Computed values

Calculations on interstitial Br in Ni3Al (space group Pm-3m) (under 1 bar of Br2, if no compound forms) with PBEsol on rescaled r²SCAN geometries (remark: not checked against measurements; run without spin, though r2SCAN would give the crystal moments; the small cell strains the interstitial, raising its energy) yield a log10 of the bromine solubility (atoms per host atom) at 100 °C of -73.9, a log10 of the bromine solubility (atoms per host atom) at 400 °C of -43.2 and a log10 of the bromine solubility (atoms per host atom) at 800 °C of -29.0.
Calculations on Br bound to a monovacancy in W (space group Pm-3n) (most stable of the inequivalent W sites, vacancies equilibrated, in HBr/H2 at 1 bar each, assuming no compound precipitates) with r²SCAN+rVV10 on rescaled r²SCAN geometries (remark: not checked against measurements) yield a log10 of the bromine solubility (atoms per host atom) at 100 °C of -79.0, a log10 of the bromine solubility (atoms per host atom) at 400 °C of -45.9 and a log10 of the bromine solubility (atoms per host atom) at 800 °C of -30.4.
With r²SCAN+rVV10 on rescaled r²SCAN geometries, we obtain for Br bound to a monovacancy in Ta (space group Im-3m) (equilibrium vacancies, 1 bar HBr + 1 bar H2, compound formation excluded) (remark: not checked against measurements) a log10 of the bromine solubility (atoms per host atom) at 100 °C of -35.8, a log10 of the bromine solubility (atoms per host atom) at 400 °C of -21.3 and a log10 of the bromine solubility (atoms per host atom) at 800 °C of -14.5.
Calculations on Br bound to a monovacancy in Cu (space group Fm-3m) (vacancies in thermal equilibrium, Br2 partial pressure of 1 bar, neglecting compound formation) with RPBE on rescaled r²SCAN geometries (remark: not checked against measurements) yield a log10 of the bromine solubility (atoms per host atom) at 100 °C of -34.3, a log10 of the bromine solubility (atoms per host atom) at 400 °C of -20.8 and a log10 of the bromine solubility (atoms per host atom) at 800 °C of -14.5.